Computed values

atomic Cu adsorbed on Al-terminated θ-CuAl2(001) precovered with 3.4 CH3CH(CH2)CH3 per nm², 1.46 nm² surface supercell
functional: rev-vdW-DF2
remark: the surface itself rearranges
shortest bond from adsorbate Cu to surface Al: 2.43 Å